{"formula": "solid Zr(C11H19NSi)Cl2 (C11H19NSi has SMILES CC(C)(C)[N-][Si](C)(C)c1ccc[cH-]1)", "case": "hypothetical P-1 molecular crystal with the packing of its Ti counterpart, primitive cell with Z = 2, disorder represented by an ordered model", "xc": "PBE0-D4//rev-vdW-DF2", "remark": "the same calculation in rev-vdW-DF2 missed its lab check on differences between like compounds", "static-lattice sublimation energy [kJ mol⁻¹]": 93.7, "Δ_subH at 298 K (approximated by static Δ_subE − 2RT) [kJ mol⁻¹]": 88.7, "ΔE_disp (D4 part of the static sublimation energy) [kJ mol⁻¹]": 95.8}
{"formula": "zinc-blende GeSi", "case": "nitrogen interstitial, ordered approximant, net defect charge -1 e, 1×10²⁶ defects/m³, e-ph scattering omitted", "xc": "HSE06 (partly with r2SCAN force constants) + T-matrix and Boltzmann transport", "remark": "the same calculation in r2SCAN missed its lab check on dopants that give free carriers; from a small supercell, whose images affect the defect strongly; the real, disordered material conducts heat much less well", "k_L (T = 200 K) [W m⁻¹ K⁻¹]": 69.8, "k_L (T = 400 K) [W m⁻¹ K⁻¹]": 41.0, "k_L (T = 600 K) [W m⁻¹ K⁻¹]": 31.0}
{"formula": "pristine CuO(111) surface", "case": "reaction Cu* + Hacac(g) → Cu(acac)* + H* (on O) at a top Cu atom (originally bonded to 3 O), lateral cell area of 1.39 nm²", "xc": "HSE06-D3(BJ)//r2SCAN+rVV10", "remark": "not checked against measurements; r2SCAN+rVV10 distorts this crystal's cell", "energy of reaction for ligand uptake [eV]": -2.34}
{"formula": "the gas-phase reaction TaMe2 → TaMe + Me", "xc": "PBE0-D3(BJ)", "remark": "a ground state's spin is unsure", "DH_298 (bond dissociation enthalpy) [kJ mol⁻¹]": 306.2, "reaction entropy at 298 K and 1 bar [J/(mol K)]": 135}
{"formula": "polar orthorhombic (Pca21) ZrO2 with Ga on 3.12% of the cation sites and Nb on 3.12% of the cation sites", "case": "no applied stress, one quasirandom Zr30GaNbO64 supercell, single-domain homogeneous reversal by way of the T phase (P4_2/nmc)", "xc": "DFT-PBEsol", "remark": "the same calculation in r2SCAN+rVV10 missed its lab check; real films switch at far lower fields", "E_c (intrinsic, max. path slope, forward) [MV/cm]": 7.5, "backward intrinsic coercive field (maximum-slope estimate from the switching path) [MV/cm]": 8.0}
{"formula": "loss of one H atom from adsorbed C2H2 to the Co(0001) surface, leaving CHC* and H*", "xc": "harmonic transition-state theory on r2SCAN+rVV10//rev-vdW-DF2", "remark": "the same calculation in rev-vdW-DF2 missed its lab check on barriers", "log10(k_1/s⁻¹), forward step, T = 200 °C": 2.3, "log10(k_1/s⁻¹), forward step, T = 300 °C": 4.3, "log10(k_1/s⁻¹), forward step, T = 400 °C": 5.7, "log10 of the reverse rate coefficient in s⁻¹ per surface site at 300 °C, for unit coverages of the reacting species": 6.2, "log10 of the fraction of gas-phase collisions with the surface that lead to reaction at 300 °C": 0.0}
{"formula": "reaction 2 Ir(EtCp)(cod)(g) + 9 Al(CH3)3(g) → Ir2Al9(s) + 57/2 C2H4(g) + 9/2 H2(g)", "case": "cod: 1,5-cyclooctadiene", "xc": "ωB97M-V with measured sublimation enthalpies and rev-vdW-DF2's formation energy of the solid", "remark": "this method missed its lab check", "reaction enthalpy at 298 K [eV]": 13.70}
{"formula": "Ge", "case": "Mg_i diffusion, path: the lowest for long-range travel, charge +2", "xc": "hybrid DFT (HSE06)", "remark": "the same calculation in r2SCAN missed its lab check", "volume of migration, defined as +∂E_m/∂p [Å3]": 5.3, "slope of migration energy vs. tensile biaxial strain in the (001) plane [meV/%]": -31, "minimum strain derivative of the migration barrier over orientations, uniaxial stress along [110] (tensile strain positive) [meV/%]": -32, "maximum strain derivative of the migration barrier over orientations, uniaxial stress along [110] (tensile strain positive) [meV/%]": 2}
{"formula": "Au at the Σ5 (310)[001] symmetric tilt grain boundary in fcc Cu", "case": "substituting for Cu 1.1 Å from the boundary plane, one solute atom per 0.81 nm²", "xc": "DFT (r2SCAN)", "remark": "this method missed its lab check", "dopant or impurity segregation energy, bulk Cu substitutional site as zero (negative if trapped) [eV]": -0.18}
{"formula": "ZnGaInO4", "sg": "P2/m, no. 10", "case": "oxygen self-interstitial paired with substitutional hafnium on the indium site, Ga and Zn ordered in rows, charge 0, spin 1/2, on the In site with 6 O at a mean 2.19 Å, about Cs symmetry, nucleus: O with 1 O at 2.02 Å, 1 Zn at 2.07 Å, 1 Hf at 2.08 Å and 1 In at 2.08 Å, part of the defect and with the most spin, mean of 2 alike", "xc": "PBEsol on HSE06 geometries", "remark": "this charge is never the stable one", "¹⁷O isotropic hyperfine coupling constant [MHz]": -46.9, "axial component of the ¹⁷O hyperfine tensor, (A∥ − A_iso)/2 [MHz]": -73.8, "nuclear quadrupole coupling constant of ¹⁷O [MHz]": -4.61, "net spin within the atom's Voronoi cell [electrons]": 0.455}
{"formula": "the reaction H2* → 2 H* on Mo(321) precovered with 16.2 Si per nm²", "case": "1.11 nm² cell", "xc": "harmonic transition-state theory on rev-vdW-DF2", "remark": "this method missed its lab check on clean surfaces' barriers", "log10(k_1/s⁻¹), forward step, T = 200 °C": 3.0, "log10(k_1/s⁻¹), forward step, T = 300 °C": 4.2, "log10(k_1/s⁻¹), forward step, T = 400 °C": 5.0, "log10 of the reverse rate coefficient in s⁻¹ per surface site at 300 °C, for unit coverages of the reacting species": 5.1, "log10 of the fraction of gas-phase collisions with the surface that lead to reaction at 300 °C": -7.4}
{"formula": "Ru2Al3", "sg": "I4/mmm", "case": "off-center N on Al's site, the 2a Al site", "xc": "DFT-PBEsol", "remark": "not checked against measurements; it's magnetic in only some functionals", "defect formation energy relative to the lowest-energy N site at the Ru-rich limit where a native defect becomes spontaneous [eV]": 2.36, "defect formation energy relative to the lowest-energy N site at the Al-rich limit where a native defect becomes spontaneous [eV]": 3.82, "formation energy above that of the most favorable N site, for chemical potentials at the middle of their allowed range [eV]": 3.09}
{"formula": "β-Mo2N(001) surface reaction NH3(ad) + F(ad) → NH2(ad) + HF(ad) (Mo/N termination)", "xc": "RPBE//rev-vdW-DF2", "remark": "not checked against measurements; the program warned about an electronic state", "ΔE_r (each adsorbed species calculated separately) [eV]": 1.29}
{"formula": "electron-induced dipolar dissociation of gaseous Mg(CF3)Cl into Cl⁻ and Mg(CF3)⁺", "xc": "PBE0-D3(BJ)//ωB97X-D3(BJ)", "remark": "not checked against measurements", "thermodynamic energy threshold E_thr at 0 K [eV]": 8.64}
{"formula": "gas-phase reaction SiH3(SMe) → SiH2 + MeSH", "xc": "transition-state theory on ωB97M-V//PBE0-D3(BJ)", "remark": "not checked against measurements; the saddle lies below the separated products", "common logarithm of the unimolecular rate coefficient in the high-pressure limit (s⁻¹), 200 °C": -14.6, "common logarithm of the unimolecular rate coefficient in the high-pressure limit (s⁻¹), 300 °C": -9.7, "common logarithm of the unimolecular rate coefficient in the high-pressure limit (s⁻¹), 400 °C": -6.2}
{"formula": "an isolated pair of neutral Ti and Re atoms", "case": "lowest electronic state found, relative to the separate atoms", "xc": "scalar-relativistic CCSD(T)", "remark": "not checked against measurements", "energy relative to the separated atoms at R = 0.9 Å [eV]": 214.7}
{"formula": "HfO2", "sg": "Pca21, no. 29", "case": "substitutional nitrogen on the oxygen site, charge 0, spin 1/2, on the O site with 3 Hf at a mean 2.10 Å, about C1 symmetry, nucleus: O with 3 Hf at 2.03 to 2.14 Å, 2.81 Å from the atom with the most spin", "xc": "r2SCAN on HSE06 geometries", "remark": "the electron may be partly the host's own", "nuclear quadrupole coupling constant of ¹⁷O [MHz]": 1.83, "net spin within the atom's Voronoi cell [electrons]": 0.024}
{"formula": "otherwise H-terminated 4H-SiC(0001)", "case": "reaction N2(g) → N2* (addition to dangling bonds; one N atom bonds to each site) at two neighbouring top atoms (bare Si and bare Si), 0.98 nm² slab cell", "xc": "transition-state theory on RPBE//r2SCAN+rVV10", "remark": "r2SCAN+rVV10 missed its lab check on barriers; a spin crossing wasn't calculated; its electronic state is in doubt", "lg(r/s⁻¹) per free surface site, gas → TS, 1 Torr, 1100 °C": 2.6, "lg(r/s⁻¹) per free surface site, gas → TS, 1 Torr, 1350 °C": 2.8, "lg(r/s⁻¹) per free surface site, gas → TS, 1 Torr, 1600 °C": 3.0}
{"formula": "wurtzite Al0.75Sc0.25N doped with Zn on 18.8% of cation sites and charge-compensated by vacancies on 6.25% of the N sites", "case": "fully relaxed, single Al27Sc12Zn9N45 SQS, single domain", "xc": "DFT (r2SCAN)", "remark": "the same calculation in r2SCAN+rVV10 missed its lab check", "33 component of the piezoelectric strain tensor d [pm/V]": 18.5, "31 component of the piezoelectric strain tensor d [pm/V]": -6.6, "15 component of the piezoelectric strain tensor d [pm/V]": -2.5, "thin-film piezoelectric coefficient d33,f along c, substrate-clamped [pm/V]": 10.98}
{"formula": "bulk In2O3", "sg": "Ia-3", "case": "etch reaction 1/2 In2O3(s) + 3 HCl(g) + N2H4(g) → InCl3(N2H4)(g) + 1.5 H2O(g)", "xc": "r2SCAN+rVV10", "remark": "the last uptake includes an O atom's return to its site", "overall reaction energy per removed atom [eV]": -1.48}
{"formula": "iPrOH adsorbed on bare cubic TaN(100), distorted", "case": "molecular adsorption, coverage 0.65 nm⁻²", "xc": "vdW-DF2", "remark": "the thin slab distorts; the surface is metastable, as it has a lower form", "min. d(O–Ta), adsorbate O to surface Ta [Å]": 2.27}
{"formula": "isolated Au adatom on Au(100)", "xc": "DFT-PBEsol", "remark": "the same calculation in r2SCAN+rVV10 missed its lab check on barriers", "minimum activation energy for surface diffusion by hopping [eV]": 0.744, "energy barrier for the exchange mechanism with a surface atom [eV]": 0.350}
{"formula": "gaseous SiOF2", "case": "name: difluorooxosilicon", "xc": "CCSD(T)//ωB97X-D3(BJ)", "remark": "not checked against measurements", "vertical electron affinity (VEA) [eV]": 0.47, "adiabatic electron affinity E_ea [eV]": 1.51, "vertical detachment energy (VDE) of the anion [eV]": 2.72}
{"formula": "elementary step Rh(CH2CHCH2)3* → Rh(CH2CHCH2)2* + CH2CHCH2* on RhAl(110) with mixed Al/Rh termination", "xc": "RPBE//rev-vdW-DF2", "remark": "only an estimate, as no saddle converged; the reactant is unbound in this method, so this means little", "activation energy from the adsorbed reactant [eV]": 0.87}
{"formula": "RuFCl⁺ → RuCl⁺ + F (gas phase)", "xc": "ωB97M-V//ωB97X-D3(BJ)", "remark": "not checked against measurements", "dissociation energy D_0 [eV]": 2.92}
{"formula": "gas-phase reaction IrCl(CO)3 → IrCl(CO)2 + CO", "xc": "a collision-limit estimate on r2SCAN-D4//PBE0-D3(BJ) with Lindemann falloff", "remark": "not checked against measurements", "log k upper limit (base 10, k in s⁻¹) at 300 °C and 100 Pa N2": 2.2}
{"formula": "reaction GeCl(g) + e⁻ → Ge⁺(g) + Cl⁻(g) + e⁻", "xc": "PBE0-D3(BJ)//ωB97X-D3(BJ)", "remark": "not checked against measurements", "thermodynamic energy threshold E_thr at 0 K [eV]": 8.40}
{"formula": "the reaction Al(N(CH3)2)2* → Al(N(CH3)2)* + N(CH3)2* on Al-terminated γ-TiAl(110)", "xc": "optB88-vdW//rev-vdW-DF2", "remark": "this method puts whole depositions too far uphill", "ΔE_r (each adsorbed species calculated separately) [eV]": 0.65}
{"formula": "gas-phase oxidative addition Ir(C2H4)Cp + NH3 → IrH(C2H4)(NH2)Cp", "xc": "ωB97X-D3(BJ)", "activation entropy at 298 K and 1 bar relative to the separated reactants on the singlet surface [J/(mol K)]": -155.8, "vibrational zero-point component of Δ‡H on the singlet PES referenced to the separated reactants [kJ mol⁻¹]": 1.3}
{"formula": "the reaction CHCCHCHCC* → CHCCH* + CHCC* on Si-terminated PtSi(011) (axes b < a < c)", "xc": "r2SCAN+rVV10//rev-vdW-DF2", "remark": "not checked against measurements", "ΔE_r (each adsorbed species calculated separately) [eV]": 0.76}
{"formula": "bare W(110)", "case": "reaction Hf(NEtMe)4 → C12H31HfN4* + H* (by C-H scission; Hf(NEtMe)4 = tetrakis(ethylmethylamido)hafnium) at a full inhibitor layer of butylphosphonic acid (bound by BuPO3H2 → PC4H10O3* + ½ H2; 5.4 per nm²), less one molecule per cell,, 1.48 nm² cell", "xc": "rev-vdW-DF2//r2SCAN+rVV10", "remark": "not checked against measurements; a higher saddle may lie on the way; an unconfirmed saddle; the reference layer relaxed to a lower form", "ΔE_TS (vs. separated reactants) [eV]": 2.33, "activation energy from the adsorbed state [eV]": 2.94, "transition-state destabilization by the inhibitor (positive if raised), inhibited minus uninhibited surface at their respective best sites [eV]": 5.16}
{"formula": "Ru", "sg": "P63/mmc, no. 194", "case": "tensile axis ∥ [2-1-10], all other σ_ij = 0", "xc": "DFT (r2SCAN)", "transverse strain along [0001] at 13.8% tensile strain [%]": -3.3, "transverse strain along [0001] at 15% tensile strain [%]": -3.7}